Computed values

With r²SCAN+rVV10, we obtain for C8H9BrN2O in P21 an electron DOS effective mass of 2.9 m0, an effective density of states for electrons at T = 300 K of 1.2e+20 cm⁻³, an energy of the next conduction band above the lowest one of 0.20 eV, an effective mass (holes) of 3.7 m0, a hole DOS mass mdh of 8.5 m0 and an effective density of states in the valence band at 300 K of 6.2e+20 cm⁻³.

Calculations on CoPt2Sn4 in R-3m with r²SCAN yield an electric field gradient Vzz at Co of 3.05 ×10²¹ V/m², a ηQ(Co) of 0.86, a magnitude of CQ(Co) of 31.0 MHz and a highest zero-field quadrupole resonance frequency of the Co nuclei of 6.11 MHz.